First-principles data

free-standing rutile (P42/mnm) GeO2(100) slab with 6 cation layers, 2×2 slab model with a 51 Å² cross section, 5 H2O added to each of its two faces; one-shot HSE06 on r²SCAN+rVV10 orbitals and geometries (remark: not checked against measurements); energy relative to the bulk rutile (P42/mnm) phase and free H2O at 0 K -60.4 meV per cation